First-principles data

Task: estimate the vdW-DF result for Cr substituting for Ir in IrN2 [P21/c] (1 in 16) (remark: doubtful: it includes the strain energy of another functional's geometry).
Answer: substitution energy -1.33 eV

Q: What does PET-OMat-S (machine-learned potential) give for copper substituting for magnesium (CuMg) (site 2 of 2) in Mg2Cd4SeTe5 [Pmm2, #25] (substitution level 1/4)?
A: The substitution energy is 2.00 eV.

Task: estimate the PET-OMat-S (machine-learned potential) result for iron substituting for copper (FeCu) in Ag2CuSnSe4 [I-4, #82] (substitution level 1/4).
Answer: substitution energy -0.15 eV

Task: estimate the r²SCAN+rVV10 result for Cr substituting for Ge in thortveitite-type Sc2Ge2O7 [C2/m] (1 in 6) (remark: doubtful: it includes the strain energy of another functional's geometry).
Answer: substitution energy -0.56 eV

Q: What does SevenNet-0 (machine-learned potential) give for Sr substituting for Sc in thortveitite (Sc2Si2O7) [C2/m] (1 in 6)?
A: The substitution energy is 2.80 eV.

Q: What does HSE06 hybrid DFT give for chlorine substituting for selenium (ClSe) (4-fold site) in PbCd3Se2Te2 [Cm, #8] (substitution level 1/8) (remark: doubtful: it includes the strain energy of another functional's geometry)?
A: The substitution energy is 0.44 eV.

Task: estimate the r²SCAN+D3(BJ)-ATM result for bromine substituting for tellurium (BrTe) in Cd3SSeTe [Cc, #9] (substitution level 1/6) (remark: doubtful: it includes the strain energy of another functional's geometry).
Answer: substitution energy 0.28 eV

Task: estimate the HSE06 hybrid DFT result for Pb substituting for W in WB [C2/c] (1 in 14).
Answer: substitution energy 7.45 eV

Task: estimate the DFT (PBEsol) result for Br substituting for Se in Ga2SSeTe [Cc] (1 in 6).
Answer: substitution energy 0.96 eV

Q: What does DFT (PBEsol) give for zinc substituting for germanium (ZnGe) (site 1 of 2) in germanium nitride (Ge3N4) [P31c, #159] (substitution level 1/12)?
A: The substitution energy is 3.74 eV.

Task: estimate the rSCAN result for tin substituting for hafnium (SnHf) in Hf2TiCN2 [P-3m1, #164] (substitution level 1/8) (remark: doubtful: it includes the strain energy of another functional's geometry).
Answer: substitution energy 6.49 eV

Task: estimate the rVV10 result for indium substituting for thallium (InTl) in BaTl2S2 [R-3m, #166] (substitution level 1/14).
Answer: substitution energy 0.03 eV

Task: estimate the r²SCAN+rVV10+SOC result for magnesium substituting for indium (MgIn) (4-fold site) in Ni3In7 [Im-3m, #229] (substitution level 1/28) (remark: doubtful: it includes the strain energy of another functional's geometry).
Answer: substitution energy 0.06 eV

Q: What does DFT (PBEsol) give for hafnium substituting for scandium (HfSc) (site 3 of 3) in Y2Sc3In2N7 [R3m, #160] (substitution level 1/9) (remark: doubtful: it relaxed to a cell whose proportions differ from the given one's by over 8%)?
A: The substitution energy is -0.17 eV.

Task: estimate the PET-OMat-S (machine-learned potential) result for Te substituting for S (site 2 of 2) in Sn2S3Se [C2] (1 in 18).
Answer: substitution energy 0.38 eV

Q: What does MS-PBEl give for titanium substituting for molybdenum (TiMo) in scheelite-type strontium molybdate (substitution level 1/4) (remark: doubtful: it includes the strain energy of another functional's geometry)?
A: The substitution energy is 1.87 eV.